First-principles data

Crystal & Space group & Theory & Result \\
\hline
Al$_{2}$Pd$_{8}$Zr & Immm & r2SCAN & unscreened Drude plasma frequency ħω_p 4.21 eV; lowest of the three principal unscreened plasma energies 3.67 eV; solar energy absorption of an opaque layer 41 %; luminous transmittance T$_{lum}$ for a 10 nm thin film 22 %; spectral extent of optical hyperbolicity 0.00 eV; average interband ε₂ between 800 and 2500 nm 33 \\
CInRuSc$_{2}$ & P4/mmm & r2SCAN & unscreened Drude plasma frequency ħω_p 4.53 eV; lowest of the three principal unscreened plasma energies 4.28 eV; first (lowest) plasmon energy 15.26 eV; plasmonic quality factor −ε$_{1}$/ε$_{2}$ at 633 nm 0.02; solar energy absorption of an opaque layer 48 %; luminous transmittance T$_{lum}$ for a 10 nm thin film 30 % \\
Cu2 In1 Mn1 S4 & I$\bar{4}$2m & r2SCAN & unscreened Drude plasma frequency ħω_p 2.42 eV; first (lowest) plasmon energy 1.24 eV; extent of the optically clear region above the plasmon energy 1.22 eV; solar energy absorption of an opaque layer 73 %; luminous transmittance T$_{lum}$ for a 10 nm thin film 85 %; spectral extent of optical hyperbolicity 0.00 eV \\
GaNb$_{2}$ & P4$_{2}$/mnm & r2SCAN & unscreened Drude plasma frequency ħω_p 2.28 eV; first (lowest) plasmon energy 19.42 eV; plasmonic quality factor −ε$_{1}$/ε$_{2}$ at 633 nm 0.20; solar energy absorption of an opaque layer 37 %; luminous transmittance T$_{lum}$ for a 10 nm thin film 19 %; spectral extent of optical hyperbolicity 0.00 eV \\
BaCuPd$_{4}$Sb$_{2}$ & R$\bar{3}$m & r2SCAN & unscreened Drude plasma frequency ħω_p 4.10 eV; lowest of the three principal unscreened plasma energies 1.28 eV; first (lowest) plasmon energy 11.66 eV; plasmonic quality factor −ε$_{1}$/ε$_{2}$ at 633 nm 0.02; solar energy absorption of an opaque layer 41 %; luminous transmittance T$_{lum}$ for a 10 nm thin film 33 % \\
HfV4Mo5 & P4/mmm & r2SCAN & unscreened Drude plasma frequency ħω_p 6.34 eV; lowest of the three principal unscreened plasma energies 4.82 eV; first (lowest) plasmon energy 10.97 eV; plasmonic quality factor −ε$_{1}$/ε$_{2}$ at 633 nm 0.10; solar energy absorption of an opaque layer 33 %; luminous transmittance T$_{lum}$ for a 10 nm thin film 16 % \\
Ni$_{3}$Sc$_{3}$Zn$_{8}$ & Immm & r2SCAN & unscreened Drude plasma frequency ħω_p 3.82 eV; lowest of the three principal unscreened plasma energies 2.95 eV; first (lowest) plasmon energy 13.65 eV; plasmonic quality factor −ε$_{1}$/ε$_{2}$ at 633 nm 0.64; solar energy absorption of an opaque layer 33 %; luminous transmittance T$_{lum}$ for a 10 nm thin film 28 % \\
AuIn$_{8}$Sn$_{2}$ & C2/m & r2SCAN & unscreened Drude plasma frequency ħω_p 6.39 eV; lowest of the three principal unscreened plasma energies 5.34 eV; first (lowest) plasmon energy 11.42 eV; plasmonic quality factor −ε$_{1}$/ε$_{2}$ at 633 nm 1.4; solar energy absorption of an opaque layer 16 %; luminous transmittance T$_{lum}$ for a 10 nm thin film 14 % \\
CaMg$_{5}$ & Cmmm & r2SCAN & unscreened Drude plasma frequency ħω_p 6.17 eV; lowest of the three principal unscreened plasma energies 5.98 eV; first (lowest) plasmon energy 10.40 eV; plasmonic quality factor −ε$_{1}$/ε$_{2}$ at 633 nm 2.1; solar energy absorption of an opaque layer 16 %; luminous transmittance T$_{lum}$ for a 10 nm thin film 34 % \\
CoNbPt$_{2}$ & P4/mmm & r2SCAN & unscreened Drude plasma frequency ħω_p 3.89 eV; first (lowest) plasmon energy 21.82 eV; solar energy absorption of an opaque layer 39 %; luminous transmittance T$_{lum}$ for a 10 nm thin film 12 %; spectral extent of optical hyperbolicity 0.00 eV; average interband ε₂ between 800 and 2500 nm 41 \\
PuGa2 & P6/mmm & r2SCAN & unscreened Drude plasma frequency ħω_p 4.33 eV; lowest of the three principal unscreened plasma energies 3.74 eV; first (lowest) plasmon energy 14.10 eV; solar energy absorption of an opaque layer 46 %; luminous transmittance T$_{lum}$ for a 10 nm thin film 23 %; spectral extent of optical hyperbolicity 0.00 eV \\
AlNiZr$_{2}$ & P2$_{1}$/m & r2SCAN & unscreened Drude plasma frequency ħω_p 2.99 eV; lowest of the three principal unscreened plasma energies 2.18 eV; first (lowest) plasmon energy 16.13 eV; solar energy absorption of an opaque layer 44 %; luminous transmittance T$_{lum}$ for a 10 nm thin film 23 %; spectral extent of optical hyperbolicity 0.00 eV \\
Co$_{2}$PtZr$_{2}$ & P4/mbm & r2SCAN & unscreened Drude plasma frequency ħω_p 3.87 eV; lowest of the three principal unscreened plasma energies 3.66 eV; first (lowest) plasmon energy 14.72 eV; solar energy absorption of an opaque layer 41 %; luminous transmittance T$_{lum}$ for a 10 nm thin film 21 %; spectral extent of optical hyperbolicity 0.00 eV \\
Li$_{3}$Tl & Fm$\bar{3}$m & r2SCAN & unscreened Drude plasma frequency ħω_p 6.74 eV; first (lowest) plasmon energy 2.49 eV; extent of the optically clear region above the plasmon energy 0.00 eV; plasmonic quality factor −ε$_{1}$/ε$_{2}$ at 633 nm 4.3; solar energy absorption of an opaque layer 22 %; luminous transmittance T$_{lum}$ for a 10 nm thin film 74 % \\
Ca$_{2}$Pd$_{4}$Sn$_{3}$Zn & P$\bar{4}$m2 & r2SCAN & unscreened Drude plasma frequency ħω_p 5.20 eV; lowest of the three principal unscreened plasma energies 4.53 eV; first (lowest) plasmon energy 11.65 eV; plasmonic quality factor −ε$_{1}$/ε$_{2}$ at 633 nm 1.2; solar energy absorption of an opaque layer 31 %; luminous transmittance T$_{lum}$ for a 10 nm thin film 43 % \\
WMo2 & Cmcm & r2SCAN & unscreened Drude plasma frequency ħω_p 7.65 eV; lowest of the three principal unscreened plasma energies 7.58 eV; first (lowest) plasmon energy 15.29 eV; solar energy absorption of an opaque layer 35 %; luminous transmittance T$_{lum}$ for a 10 nm thin film 15 %; spectral extent of optical hyperbolicity 0.00 eV \\